Calculations on CsRb2BiCl6 (P21/c) with r2SCAN+rVV10 yield a volume of 35.0 Å³/atom.

Calculations on Zr2Zn15Al2 (R-3m) with r2SCAN yield a volume of 14.9 Å³/atom.

With r2SCAN, we obtain for Y3Mg3RhZn2 (P-62m) a volume of 22.2 Å³/atom.

With r2SCAN, we obtain for Ca3Ni2Zn2Sb4 (P-3m1) a volume of 23.9 Å³/atom.

Calculations on SmFe2Ge2 (I4/mmm) with r2SCAN yield a volume of 17.2 Å³/atom.

With r2SCAN+U, we obtain for Mn6O11F (Amm2) a volume of 9.5 Å³/atom.

Calculations on AlRh2O6 (P42/mnm) with r2SCAN yield a volume of 9.9 Å³/atom.

Calculations on NbRhP (P-62m) with r2SCAN yield a volume of 14.3 Å³/atom.

Calculations on Fe22ZnC6 (Fm-3m) with r2SCAN yield a volume of 10.1 Å³/atom.

Calculations on SrHoAgTe3 (P21/m) with r2SCAN+rVV10 yield a volume of 31.0 Å³/atom.

With r2SCAN, we obtain for CsRbCdPb (P21/m) a volume of 45.5 Å³/atom.

Calculations on Sr3LaSb3 (Cc) with r2SCAN+rVV10 yield a volume of 34.5 Å³/atom.